DFT results

Cr$_3$SnGe$_2$ (P6/mmm); vdW-DF-C09 (remark: doubtful: it includes the strain energy of another functional's geometry); ΔH$_f$ 0.13 eV per atom
Zr$_3$Ti$_2$Zn (P4/mmm); r2SCAN; lowest ω$_{opt}$(Γ) (< 0 if imaginary) 84.01 cm⁻¹